messelite (Ca2Fe(PO4)2·2H2O) | r²SCAN+U | E_f -2.3 eV per atom
Ce3Zn11 (Immm, No. 71) | r²SCAN | first-neighbor distance r(Zn–Zn) 2.49 Å | dNN(Ce–Zn) 3.04 Å
YSc4Mg5 (P4/mmm, No. 123) | r²SCAN | volume per atom 24 A^3/atom
CsSmSe2 (R-3m, No. 166) | r²SCAN+rVV10 | E_f -2.0 eV per atom
MnNbO4 (C2/m) | r²SCAN+U | net spin moment 0.0 μB per atom
ScAsS (Pnma, No. 62) | r²SCAN | centroid of the occupied S 3p PDOS (E_VBM = 0) -3.30 eV
MgAg8Ga4 (C2/m, No. 12) | r²SCAN | optical absorption per unit volume of a small spherical particle in water between 400 and 700 nm 15 μm²/μm³ | optical absorption per unit volume of a small spherical particle in water between 700 and 1350 nm 2.7 μm²/μm³
C12H12N2S2 (P2_1/c, No. 14) | r²SCAN+rVV10 | E_f 0.0 eV per atom
Ni2RhZn (Cmmm) | r²SCAN | 3d orbital population per Ni atom (occupied states) 8.9 | occupied Ni 3d band center relative to the Fermi level -1.82 eV | 4d orbital population per Rh atom (occupied states) 8.4 | occupied Rh 4d band center relative to the Fermi level -2.97 eV | 3d orbital population per Zn atom (occupied states) 10 | occupied Zn 3d band center relative to the Fermi level -7.43 eV
Y2FeCo3 (P6_3/mmc, No. 194) | r²SCAN | E_f -0.1 eV per atom
ErSCl (Pmmn, No. 59) | r²SCAN+rVV10 | abs(CQ) for Cl 7.44 MHz | frequency of the uppermost Cl NQR line 3.96 MHz
Ho2FeC4 (Ibam, No. 72) | r²SCAN | elastic stiffness constant C11 333 GPa | elastic stiffness constant C12 146 GPa | elastic stiffness constant C13 51.0 GPa | elastic stiffness constant C22 211 GPa | elastic stiffness constant C23 69.4 GPa | elastic stiffness constant C33 370 GPa
Nb4ZnC2S (P-6m2, No. 187) | r²SCAN | electric field gradient Vzz at Zn -8.52 ×10²¹ V/m² | EFG asymmetry parameter η at the Zn site 0.00 | abs(CQ) for Zn 25.1 MHz | frequency of the uppermost Zn NQR line 7.54 MHz | electric field gradient Vzz at C 0.33 ×10²¹ V/m² | EFG asymmetry parameter η at the C site 0.00
Na2SrMnBr6 (R3, No. 146) | HSE06 | maximum magnitude of the atomic-sphere moment μ(Mn) 4.58 μ_B
Yb2Cu(SO4)2(TeO3)2 (P-1) | r²SCAN | first-order pressure coefficient of the electronic gap -39.5 meV/GPa | calculated band gap volume deformation potential 1.72 eV | calculated direct band gap deformation potential ∂Eg,dir/∂ln V 1.72 eV | logarithmic derivative of the magnetic moment with respect to volume 0.02 | bulk modulus (K) 43.5 GPa
Ti2AuAl3 (R-3m, No. 166) | r²SCAN | ⟨q_Bader⟩(Ti) 1.08 e | ⟨q_Bader⟩(Au) -3.63 e | ⟨q_Bader⟩(Al) 0.49 e
YMg2Pd9 (P4/mmm, No. 123) | r²SCAN | Re(ε) at 633 nm 1.8 | imaginary part of the dielectric function at 633 nm 18
Y3ScAl8 (P3m1, No. 156) | r²SCAN | shear modulus μ 67.5 GPa | E-modulus 161 GPa | Poisson's coefficient ν 0.19 | density ρ 3.71 g/cm³ | bulk modulus (K) 86.4 GPa | elastic anisotropy index Aᵁ 0.07
CrPO2 (P2/c, No. 13) | HSE06 | calculated bandgap 0.0 eV
Pu(HF2)F2 (Cmcm, No. 63) | r²SCAN | mh* along a 32 mₑ | mh* along c 47 mₑ
Zr6PdGa (Pm-3, No. 200) | r²SCAN | spontaneous magnetization 0.028 T | spin polarisation P(EF) -4 %
Ba2MnNbS6 (Fm-3m, No. 225) | r²SCAN | DOS at the Fermi level 0.29 per eV per atom
Rb2PaU2S6 (C2/m, No. 12) | r²SCAN+rVV10 | conduction-band effective mass 0.80 mₑ
C10H16CaCuO10 (P-1, No. 2) | r²SCAN+rVV10 | B/G 2.55 | longitudinal acoustic velocity 4.18 km/s | transverse sound velocity 2.12 km/s | vm 2.38 km/s | Debye temperature (ΘD) 337 K | minimum lattice thermal conductivity 1.1 W/(m·K)
Sr3CaN2I2 (Cm, No. 8) | r²SCAN+rVV10 | electric field gradient Vzz at Ca 2.77 ×10²¹ V/m² | EFG asymmetry parameter η at the Ca site 0.01 | abs(CQ) for Ca 2.73 MHz | frequency of the uppermost Ca NQR line 0.585 MHz
Zn3In3Ga8 (Immm, No. 71) | r²SCAN | 4s orbital population per Ga atom (occupied states) 1.2 | occupied Ga 4s band center relative to the Fermi level -5.99 eV | 4p orbital population per Ga atom (occupied states) 2.2 | occupied Ga 4p band center relative to the Fermi level -3.95 eV
Ag2Sc2HfS6 (P-31m, No. 162) | r²SCAN | dNN(Hf–S) 2.55 Å | dNN(Sc–S) 2.59 Å | dNN(Ag–S) 2.77 Å
Y3MgAgAu2Al2 (Amm2, No. 38) | r²SCAN | elastic stiffness constant C44 38.1 GPa | elastic stiffness constant C55 56.2 GPa | elastic stiffness constant C66 60.8 GPa
MgFeV(P2O7)2 (P1) | r²SCAN+U | largest spin magnetic moment in an atom-centered sphere 4.00 μ_B
Zr6MoCo5 (Cmmm, No. 65) | r²SCAN | spontaneous magnetization 0.22 T | spin polarisation P(EF) 51 %
Mg2IrZn2 (C2/c, No. 15) | r²SCAN | reflectance at 450 nm 49 % | reflectance at 550 nm 50 % | reflectance at 633 nm 54 % | reflectance at 650 nm 55 %
Nb3Pd (Cmmm, No. 65) | r²SCAN | elastic stiffness constant C44 46.6 GPa | elastic stiffness constant C55 72.9 GPa | elastic stiffness constant C66 67.1 GPa